| Formula | Symmetry | Case | Theory | Remark | Result |
|---|---|---|---|---|---|
| TiPt2Cu | I4/mmm | - | DFT-HSE06 | - | volume 14.2 Å³ per atom |
| hafnium disulphide | Fd-3m | - | DFT (LDA) | - | volume 21.4 Å³ per atom |
| W2OF8 | C2/m | (001) biaxial strain, ε = +3.6% | r²SCAN+rVV10 | - | volume 16.1 Å³ per atom |
| Ga3AlP4 | P-4m2 | (001) biaxial strain, ε = -0.75% | DFT-r2SCAN | - | lattice constant a 3.832 Å; lattice constant c 10.97 Å; density 3.712 g/cm³; mean distance to the nearest neighbour 2.355 Å; shortest distance from P to its first shell of neighbours 2.354 Å; longest distance from P to its first shell of neighbours 2.358 Å |
| La6TeS12 | R-3 | - | DFT-r2SCAN | - | shear modulus (Hill average) 19.32 GPa; Young's modulus (Hill average) 52.27 GPa; elastic constant C11 90.80 GPa; elastic constant C12 52.52 GPa; elastic constant C13 42.61 GPa; elastic constant C33 79.21 GPa |
| MgPb3Sn2Se6 | P3m1 | - | rSCAN | doubtful: it includes the strain energy of another functional's geometry | formation energy -0.70 eV per atom |
| tricopper arsenide | Pm-3m | - | r²SCAN+SOC | - | calculated band gap 0.88 eV |
| BaLa2O2 | I4/mmm | cell parameters taken from BaY2O2 | BLYP | without LO-TO splitting | highest zone-center phonon 438 cm⁻¹ |
| HfZrN2O | I4mm | pressurized to 3 GPa | DFT-r2SCAN | - | volume 17.2 Å³ per atom |
| ScIrRhAl | I-4m2 | - | PBEsol+DMFT | - | largest lasting moment of a d shell in the paramagnet 0.050 μB; largest instantaneous moment of a d shell 1.175 μB; mass enhancement of the quasiparticles 1.034 |
| Ge2As2S5 | P-3m1 | - | DFT (LDA) | - | bulk modulus 53 GPa |
| Ag2Cu | I4/mcm | - | DFT-r2SCAN | - | density of states within about 0.2 eV of the Fermi level 0.291 states/eV per atom |